We ran PBE0-D3(BJ) on the gas-phase reaction V(OiPr)4 → V(OiPr)3 + OiPr and found that its initial-state V-O bond length for the ligand that is lost is 1.785 angstrom, its total Wiberg-Mayer bond order to the leaving ligand is 0.90, its relaxed force constant of the dissociating bond is 367 N/m, its atoms-in-molecules (AIM) charge on the leaving ligand in the reactant is -0.55 e and its non-ZPE-corrected dissociation energy to fragments in their unrelaxed geometries is 407 kJ/mol.

We ran rev-vdW-DF2//r2SCAN+rVV10 on the etch step (*Si)SiH3 + HF(g) → *SiH + SiH3F(g) (HF breaking the last Si-Si back bond) on Si(111), with one H on each top Si atom (1.15 nm² cell) (remark: r2SCAN+rVV10 missed its lab check on barriers) and found that its E<sub>a</sub> from the adsorbed state is 1.41 eV, its relative energy of the transition state, with the separated reactants as zero is 1.27 eV and its transition-state energy relative to the adsorbed products is 2.25 eV.